Calculations on iridium at the platinum position in Zr2PtSi2 (P4/mbm, No. 127) (1-in-6 replacement) with DFT-PBEsol yield an energy of substitution of 0.0 eV. Calculations on beryllium at the silicon position in Fe5Si3 (P63/mcm, No. 193) (1-in-12 replacement) with DFT (r2SCAN) (remark: doubtful: the reference from which the result counts may be unsound) yield an energy of substitution of 0.4 eV. Calculations on oxygen at the nitrogen position (site 2 of 3) in Nb2Mo2CN3 (P2/m, No. 10) (1-in-12 replacement) with DFT-PBEsol yield an energy of substitution of -0.6 eV. With DFT-PBEsol, we obtain for palladium at the platinum position in Ca2PtNiN (P4/mmm, No. 123) (1-in-6 replacement) an energy of substitution of 0.3 eV.